formula, case, method, remark, result
"HCl* on H-precovered Ni-terminated δ-Ni₂Si(100) (cell axes ordered b < a < c, 11.5 H per nm²)", 1.05 nm² cell, rev-vdW-DF2, an adsorbed state may be short-lived, q_Bader(ads) 0.06 e; change in surface work function after adsorption -0.69 eV; highest harmonic wavenumber of the adsorbate 2762 cm^-1
SiH₃CH₃* on Si-terminated tetragonal WSi₂(112) with Cl* preadsorbed at 8.0 nm⁻², 1.24 nm² cell, rev-vdW-DF2, the surface itself rearranges; the layer rearranges into a lower form than its reference; may include a further rebuilding of the surface, q_Bader(ads) 0.00 e; change in surface work function after adsorption 0.07 eV; highest harmonic wavenumber of the adsorbate 3027 cm^-1
atomic H adsorbed on Al-terminated γ-TiAl(110) precovered with 7.3 Br per nm², 1.37 nm² cell, rev-vdW-DF2, the surface itself rearranges; an adsorbed state may be short-lived; the layer has a lower arrangement that the search missed; may include a further rebuilding of the surface, q_Bader(ads) -0.73 e; change in surface work function after adsorption -0.01 eV; highest harmonic wavenumber of the adsorbate 1295 cm^-1
Ni(NO) adsorbed on Al-terminated Ni2Al3(10-11), -, rev-vdW-DF2, "a ligand is bound by another atom than usual; some starts fell apart, so it may be short-lived", "q_Bader(ads) -3.63 e; work-function difference between the surface with and without the adsorbate, one adsorbate per 1.21 nm² 0.40 eV; highest harmonic wavenumber of the adsorbate 616 cm^-1"
CF₂ on clean Re(0001), "coverage 0.95 per nm², intact", r2SCAN+rVV10, "at best metastable, as a reacted form is lower in r2SCAN+rVV10", "total Bader charge summed over the adsorbate atoms, net of nuclear charge -0.82 e; Φ(with adsorbate) − Φ(without adsorbate) 0.26 eV"
atomic H adsorbed on Al/Ni-terminated NiAl(110) precovered with 3.0 Me-amd per nm², "1.64 nm² cell, Me-amd: N,N'-dimethylacetamidinate", rev-vdW-DF2, -, q_Bader(ads) -0.40 e; change in surface work function after adsorption -0.01 eV; highest harmonic wavenumber of the adsorbate 1212 cm^-1
"aniline adsorbed on chlorinated α-Al2O3(0001), with 5.1 terminal Cl and 5.1 bridging OH per nm²", "coverage 0.73 per nm², intact", r2SCAN+rVV10, "distant slab atoms move, so it may depend on the cell's size; at best metastable, as a reacted form is lower in r2SCAN+rVV10", "total Bader charge summed over the adsorbate atoms, net of nuclear charge 0.02 e; vacuum-level change caused by the adsorbate -0.95 eV"
CH₃CH₂CH adsorbed on the Ir (100) facet, -, rev-vdW-DF2, -, "q_Bader(ads) -0.13 e; work-function difference between the surface with and without the adsorbate, one adsorbate per 1.19 nm² -0.43 eV; highest harmonic wavenumber of the adsorbate 3015 cm^-1"
Ga(CH3)3 on bare Ag(111), "coverage 0.87 per nm², intact", r2SCAN+rVV10, -, "total Bader charge summed over the adsorbate atoms, net of nuclear charge -0.13 e; Φ(with adsorbate) − Φ(without adsorbate) -0.15 eV"
"B₂H₆ adsorbed on Ge(100)-(2×1) with one OH and one H per dimer, all OH on the same side of the row", "coverage 0.78 per nm², intact", r2SCAN+rVV10, -, "total Bader charge summed over the adsorbate atoms, net of nuclear charge 0.00 e; vacuum-level change caused by the adsorbate 0.01 eV"
Rh(Me-amd)(CO)2 adsorbed on Rh(111) precovered with 10.2 H per nm², "1.57 nm² cell, Me-amd: N,N'-dimethylacetamidinate", rev-vdW-DF2, a ligand is bound by another atom than usual, q_Bader(ads) -0.22 e; change in surface work function after adsorption -0.94 eV; highest harmonic wavenumber of the adsorbate 3041 cm^-1
"acetylacetone (enol) adsorbed on fluorinated rutile GeO2(110), with 5.6 terminal F and 5.6 bridging F per nm²", "coverage 0.93 per nm², intact", r2SCAN+rVV10, "the gap nearly closes, so it's sensitive to the cell and method", "total Bader charge summed over the adsorbate atoms, net of nuclear charge 0.14 e; vacuum-level change caused by the adsorbate -0.94 eV"
EtCp adsorbed on Ni/Si-terminated NiSi(111) precovered with 1.3 (EtCp) per nm², 1.54 nm² cell, rev-vdW-DF2, -, q_Bader(ads) -1.73 e; change in surface work function after adsorption -0.07 eV; highest harmonic wavenumber of the adsorbate 3089 cm^-1
Ti(OiPr)4 adsorbed on bare GaAs(110), "coverage 0.55 per nm², intact", r2SCAN+rVV10, -, "total Bader charge summed over the adsorbate atoms, net of nuclear charge -0.08 e; vacuum-level change caused by the adsorbate -1.10 eV"
CH₄ on the bare (112̄0) face of 4H-SiC, "coverage 0.93 per nm², intact", r2SCAN+rVV10, -, "total Bader charge summed over the adsorbate atoms, net of nuclear charge 0.01 e; vacuum-level change caused by the adsorbate -0.35 eV"
SiH3 adsorbed on Si-terminated PtSi(011) (axes b < a < c) precovered with 3.8 CH2CHCH2 per nm², 1.58 nm² cell, rev-vdW-DF2, -, q_Bader(ads) 0.01 e; change in surface work function after adsorption 0.18 eV; highest harmonic wavenumber of the adsorbate 2144 cm^-1